DFT results

non-crystalline InGaZnO₄, O atom (bonded to 2 In and 1 Ga; 3.63 Å from the defect) at an O vacancy (charge +2; the missing O was bonded to 1 Ga and 2 Zn; nearest metals Zn at 2.6 Å, Zn at 2.8 Å, Zn at 2.9 Å, Ga at 2.9 Å and Ga at 3.5 Å) / r²SCAN (remark: such values missed their lab check; a learned potential made the glass) / electric quadrupole coupling constant C_Q of the O-17 nucleus 5.47 MHz / ηQ 0.38
amorphous In-Ga-Zn-O (In:Ga:Zn = 10:1:1), O atom (bonded to 2 In, 1 Ga and 1 Zn; 3.96 Å from the defect) at interstitial H (charge -1; as H on metal; nearest metals In at 1.8 Å, In at 2.1 Å, Ga at 2.9 Å, In at 3.6 Å and In at 3.7 Å) / r²SCAN (remark: such values missed their lab check; a learned potential made the glass; usually not the lowest form at this charge) / electric quadrupole coupling constant C_Q of the O-17 nucleus 1.91 MHz / ηQ 0.76